{"formula": "aqueous cleavage of the Si-O bond of Si(CH3)2-O in the ring Si(CH3)2O(SiH2O)3 (a cluster model of a low-k organosilicate) by acid hydrolysis with H3O⁺", "case": "with 3 extra explicit water molecules and 1 M etchant, via an associative route", "xc": "LC-ωPBE-D3(BJ)/SMD//B3LYP-D4", "remark": "this method missed its lab check; the change with temperature is unreliable; probably too high, as the hydronium must stay beside the bond", "decadic logarithm of the Eyring–Polanyi rate per bond in s⁻¹ at 80 °C with etchant at 1 mol dm⁻³": -3.7, "decadic logarithm of the Eyring–Polanyi rate per bond in s⁻¹ at 160 °C with etchant at 1 mol dm⁻³": -2.4}
{"formula": "reaction SiF3-OTi(OH)3 + HF + H3O⁺ (aqueous Si–O cleavage, Ti silicate cluster model)", "case": "3 additional explicit water molecules, 1 M preassociated etchant, associative pathway", "xc": "LC-ωPBE-D3(BJ)/SMD//B3LYP-D4", "remark": "this method missed its lab check; the change with temperature is unreliable; the metal has fewer neighbors than in many solids, so may react far more easily than its film; the metal may hold too few waters; forms with a further bridge, which can be much lower, were left out", "log10 of the Eyring rate constant per bond (s⁻¹) at 80 °C and 1 M preassociated etchant": 7.7}
{"formula": "the aqueous cleavage of the Si-C bond of Si(OH)3-CH3 (a cluster model of a low-k organosilicate) by F⁻", "case": "2 further explicit waters, etchant at 1 mol/L, associative path", "xc": "DLPNO-CCSD(T)/CBS//B3LYP-D4 plus ωB97M-V/SMD solvation", "remark": "this method missed its lab check; the change with temperature is unreliable", "decadic logarithm of the Eyring–Polanyi rate per bond in s⁻¹ at 80 °C with etchant at 1 mol dm⁻³": -9.9}
{"formula": "the aqueous oxidation of the Ge-Ge bond of Ge(GeH3)(OH)F-GeH3 (a cluster model of germanium) by HO2⁻", "case": "3 further explicit waters, etchant at 1 mol/L, multistep oxidation", "xc": "ωB97M-V/C-PCM//B3LYP-D4", "remark": "this method missed its lab check; the change with temperature is unreliable; probably too high, as this functional overestimates saddles with a long O-O bond; ωB97M-V's barriers for Ge and SiGe are far above those from measured etch rates", "decadic logarithm of the Eyring–Polanyi rate per bond in s⁻¹ at 80 °C with etchant at 1 mol dm⁻³": 0.9}
{"formula": "breaking of the Al-N bond in a cluster model of AlN, Al(OH)F(H2O)-NHAl(OH)2(H2O), on reaction with HCl in the aqueous phase", "case": "1 M pre-complexed etchant, +3 explicit H2O, new metal-ligand bond forms first", "xc": "PBE0-D3(BJ)/SMD//B3LYP-D4", "remark": "this method missed its lab check; the change with temperature is unreliable; the metal has fewer neighbors than in many solids, so may react far more easily than its film; the metal may hold too few waters; ωB97M-V's barriers on metals are below measured ones; forms with a further bridge, which can be much lower, were left out", "log10 of the Eyring rate constant per bond (s⁻¹) at 80 °C and 1 M preassociated etchant": 0.3}
{"formula": "hydrolysis of the Si–Ge bond in the SiGe cluster model Si(OH)3-Ge(SiH3)3 by H2O in aqueous solution", "case": "3 additional explicit water molecules, pure water, associative mechanism", "xc": "ωB97M-V/C-PCM//B3LYP-D4", "remark": "this method missed its lab check; the change with temperature is unreliable; ωB97M-V's barriers for Ge and SiGe are far above those from measured etch rates", "common logarithm of the transition-state theory (TST) rate per bond per second in pure water at 80 °C": 0.8, "common logarithm of the transition-state theory (TST) rate per bond per second in pure water at 160 °C": 1.2}
{"formula": "breaking of the Ga-P bond in a cluster model of GaP, Ga(OH)2(H2O)-PH2, on reaction with H3PO4 in the aqueous phase", "case": "plus 6 explicit H2O, etchant conc. 1 M, route beginning with attachment of the incoming group to the metal", "xc": "PBE0-D3(BJ)/SMD//B3LYP-D4", "remark": "this method missed its lab check; the change with temperature is unreliable; the metal has fewer neighbors than in many solids, so may react far more easily than its film; the metal may hold too few waters; ωB97M-V's barriers on metals are below measured ones", "decadic logarithm of the Eyring–Polanyi rate per bond in s⁻¹ at 80 °C with etchant at 1 mol dm⁻³": 4.4, "decadic logarithm of the Eyring–Polanyi rate per bond in s⁻¹ at 160 °C with etchant at 1 mol dm⁻³": 5.9}
{"formula": "aqueous cleavage of the Ti-N bond of Ti(OOH)(OH)2-NHTi(OH)3 (a cluster model of titanium nitride in peroxide) by acid hydrolysis with H3O⁺", "case": "extra explicit H2O: 3, etchant: 1 mol/L, reaction type: hydrolysis", "xc": "r2SCAN-D4/SMD//B3LYP-D4", "remark": "this method missed its lab check; the change with temperature is unreliable; the metal has fewer neighbors than in many solids, so may react far more easily than its film; the metal may hold too few waters; ωB97M-V's barriers on metals are below measured ones; forms with a further bridge, which can be much lower, were left out", "decadic logarithm of the Eyring–Polanyi rate per bond in s⁻¹ at 80 °C with etchant at 1 mol dm⁻³": 10.3, "decadic logarithm of the Eyring–Polanyi rate per bond in s⁻¹ at 160 °C with etchant at 1 mol dm⁻³": 10.6}
{"formula": "attack by two HF(aq) on the SiN_x model cluster Si(NH2)F2-N(SiH3)2 with rupture of the Si–N bond", "case": "3 additional explicit water molecules, 1 M preassociated etchant, associative pathway", "xc": "ωB97M-V/C-PCM//B3LYP-D4", "remark": "this method missed its lab check; the change with temperature is unreliable; rough, as its top isn't a saddle; ωB97M-V's Si-N barriers are far below those from measured etch rates", "log10 of the Eyring rate constant per bond (s⁻¹) at 80 °C and 1 M preassociated etchant": 5.0}
{"formula": "breaking of the Al-O bond in a cluster model of Al2O3, AlCl2(H2O)-OAl(OH)2(H2O), by aqueous H2O2 along a pathway that preserves the latter's O-O bond", "case": "plus 3 explicit H2O, etchant conc. 1 M, route beginning with attachment of the incoming group to the metal", "xc": "ωB97M-V/C-PCM//B3LYP-D4", "remark": "this method missed its lab check; the change with temperature is unreliable; the metal has fewer neighbors than in many solids, so may react far more easily than its film; the metal may hold too few waters; ωB97M-V's barriers on metals are below measured ones; forms with a further bridge, which can be much lower, were left out", "decadic logarithm of the Eyring–Polanyi rate per bond in s⁻¹ at 80 °C with etchant at 1 mol dm⁻³": 4.6}
{"formula": "the aqueous cleavage of the Ge-O bond of GeH2(SiH3)-OH (a cluster model of SiGe) by F⁻", "case": "3 further explicit waters, etchant at 1 mol/L, associative path", "xc": "PBE0-D3(BJ)/SMD//B3LYP-D4", "remark": "this method missed its lab check; the change with temperature is unreliable; rough, as its top isn't a saddle", "decadic logarithm of the Eyring–Polanyi rate per bond in s⁻¹ at 80 °C with etchant at 1 mol dm⁻³": -1.1}
{"formula": "water attack on Si(OH)3-F with Si–F bond rupture in aqueous media", "case": "6 additional explicit water molecules, pure water, associative mechanism", "xc": "PBE0-D3(BJ)/SMD//B3LYP-D4", "remark": "this method missed its lab check; the change with temperature is unreliable", "common logarithm of the transition-state theory (TST) rate per bond per second in pure water at 80 °C": 2.2, "common logarithm of the transition-state theory (TST) rate per bond per second in pure water at 160 °C": 2.2}
{"formula": "cleavage of the Si–N bond in the silicon nitride model cluster Si(OH)3-NHSi(OH)3 by aqueous HF2⁻ in the presence of NH4⁺", "case": "3 additional explicit water molecules, 1 M preassociated etchant, associative pathway", "xc": "LC-ωPBE-D3(BJ)/SMD//B3LYP-D4", "remark": "this method missed its lab check; the change with temperature is unreliable; ωB97M-V's Si-N barriers are far below those from measured etch rates", "log10 of the Eyring rate constant per bond (s⁻¹) at 80 °C and 1 M preassociated etchant": 3.5}
{"formula": "acid hydrolysis with H3O⁺ of the Si–H bond of Si(SiH3)F2–H, a Si cluster model, in water", "case": "with 3 extra explicit water molecules and 1 M etchant, via an associative route", "xc": "ωB97M-V/C-PCM//B3LYP-D4", "remark": "this method missed its lab check; the change with temperature is unreliable; probably too high, as the hydronium must stay beside the bond", "decadic logarithm of the Eyring–Polanyi rate per bond in s⁻¹ at 80 °C with etchant at 1 mol dm⁻³": -5.9, "decadic logarithm of the Eyring–Polanyi rate per bond in s⁻¹ at 160 °C with etchant at 1 mol dm⁻³": -4.3}
{"formula": "aqueous cleavage of the Sn-O bond of Sn(CH3)2(OH)-OSn(OH)2CH3 (a cluster model of a tin-oxo resist) by HF with H3O⁺", "case": "1 M pre-complexed etchant, +3 explicit H2O, new metal-ligand bond forms first", "xc": "r2SCAN-D4/SMD//B3LYP-D4", "remark": "this method missed its lab check; the change with temperature is unreliable; a lower path may exist; the metal has fewer neighbors than in many solids, so may react far more easily than its film; the metal may hold too few waters; ωB97M-V's barriers on metals are below measured ones; forms with a further bridge, which can be much lower, were left out", "log10 of the Eyring rate constant per bond (s⁻¹) at 80 °C and 1 M preassociated etchant": 7.7}
{"formula": "rupture of the Si-O bond of Si(OH)2-O in cyclic Si(OH)2O(SiH2O)3 by HF in water, Si(OH)2O(SiH2O)3 serving as a cluster model of SiO2", "case": "with 3 extra explicit water molecules and 1 M etchant, via an associative route", "xc": "ωB97M-V/C-PCM//B3LYP-D4", "remark": "this method missed its lab check; the change with temperature is unreliable", "decadic logarithm of the Eyring–Polanyi rate per bond in s⁻¹ at 80 °C with etchant at 1 mol dm⁻³": 0.7}
{"formula": "the aqueous oxidation of the Si-H bond of SiH2(GeH3)-H (a cluster model of SiGe) by peracetic acid with HF", "case": "3 further explicit waters, etchant at 1 mol/L, its parts already together, multistep oxidation", "xc": "LC-ωPBE-D3(BJ)/SMD//B3LYP-D4", "remark": "this method missed its lab check; the change with temperature is unreliable", "log10 of the Eyring rate constant per bond (s⁻¹) at 80 °C and 1 M preassociated etchant": -11.9}
{"formula": "aqueous cleavage of the Si-O bond of Si(OH)2-O in the ring Si(OH)2O(SiH2O)4 (a cluster model of SiO2) by HF with H3PO4", "case": "3 additional explicit water molecules, 1 M preassociated etchant, associative pathway", "xc": "LC-ωPBE-D3(BJ)/SMD//B3LYP-D4", "remark": "this method missed its lab check; the change with temperature is unreliable", "log10 of the Eyring rate constant per bond (s⁻¹) at 80 °C and 1 M preassociated etchant": 4.5, "log10 of the Eyring rate constant per bond (s⁻¹) at 160 °C and 1 M preassociated etchant": 4.0}
{"formula": "Ge–Si bond cleavage in GeH2(SiH3)-SiH3 (a cluster model of SiGe) by OH⁻ in aqueous solution", "case": "direct mechanism with no adduct intermediate, 2 additional explicit waters, etchant concentration 1 mol/L", "xc": "PBE0-D3(BJ)/SMD//B3LYP-D4", "remark": "this method missed its lab check; the change with temperature is unreliable; ωB97M-V's barriers for Ge and SiGe are far above those from measured etch rates", "decadic logarithm of the Eyring–Polanyi rate per bond in s⁻¹ at 80 °C with etchant at 1 mol dm⁻³": -3.5}
{"formula": "reaction of H3O⁺(aq) with the GeO2 model cluster Ge(OGeH3)2(OH)-OGeH3 that hydrolyzes the Ge–O bond", "case": "with 3 extra explicit water molecules and 1 M etchant, via an associative route", "xc": "PBE0-D3(BJ)/SMD//B3LYP-D4", "remark": "this method missed its lab check; the change with temperature is unreliable; probably too high, as the hydronium must stay beside the bond", "decadic logarithm of the Eyring–Polanyi rate per bond in s⁻¹ at 80 °C with etchant at 1 mol dm⁻³": 4.3, "decadic logarithm of the Eyring–Polanyi rate per bond in s⁻¹ at 160 °C with etchant at 1 mol dm⁻³": 3.8}
{"formula": "aqueous cleavage of the Si-Ge bond of Si(OH)-Ge at a corner of a ten-atom cage cut from silicon and capped with H, as on a (111) face, with Si elsewhere (a cluster model of SiGe) by F⁻", "case": "with 3 extra explicit water molecules and 1 M etchant, via an associative route", "xc": "LC-ωPBE-D3(BJ)/SMD//B3LYP-D4", "remark": "this method missed its lab check; the change with temperature is unreliable; ωB97M-V's barriers for Ge and SiGe are far above those from measured etch rates", "decadic logarithm of the Eyring–Polanyi rate per bond in s⁻¹ at 80 °C with etchant at 1 mol dm⁻³": -0.6}
{"formula": "H3O⁺-assisted cleavage of the W–O bond by HF in water for the WO2(OH)-OWO2OH cluster model of WO3", "case": "1 M pre-complexed etchant, +3 explicit H2O, new metal-ligand bond forms first", "xc": "PBE0-D3(BJ)/SMD//B3LYP-D4", "remark": "this method missed its lab check; the change with temperature is unreliable; rough, as its top isn't a saddle; the metal has fewer neighbors than in many solids, so may react far more easily than its film; the metal may hold too few waters; ωB97M-V's barriers on metals are below measured ones; forms with a further bridge, which can be much lower, were left out", "log10 of the Eyring rate constant per bond (s⁻¹) at 80 °C and 1 M preassociated etchant": 6.3}
{"formula": "Zn-O bond-breaking reaction between HF and Zn(OH)(H2O)2-OSn(OH)3 in water (model cluster for oxides of In, Ga, Zn or Sn, including IGZO and ITO)", "case": "plus 3 explicit H2O, etchant conc. 1 M, route beginning with attachment of the incoming group to the metal", "xc": "r2SCAN-D4/SMD//B3LYP-D4", "remark": "this method missed its lab check; the change with temperature is unreliable; the metal has fewer neighbors than in many solids, so may react far more easily than its film; the metal may hold too few waters; ωB97M-V's barriers on metals are below measured ones; forms with a further bridge, which can be much lower, were left out", "decadic logarithm of the Eyring–Polanyi rate per bond in s⁻¹ at 80 °C with etchant at 1 mol dm⁻³": 6.5}
{"formula": "Ti–N bond scission in TiF3-NHTi(OH)3 (oxidized Ti nitride surface cluster) by aqueous H2O2 with retention of the O–O bond", "case": "plus 3 explicit H2O, etchant conc. 1 M, route beginning with attachment of the incoming group to the metal", "xc": "LC-ωPBE-D3(BJ)/SMD//B3LYP-D4", "remark": "this method missed its lab check; the change with temperature is unreliable; the metal has fewer neighbors than in many solids, so may react far more easily than its film; the metal may hold too few waters; ωB97M-V's barriers on metals are below measured ones; forms with a further bridge, which can be much lower, were left out", "decadic logarithm of the Eyring–Polanyi rate per bond in s⁻¹ at 80 °C with etchant at 1 mol dm⁻³": 8.9}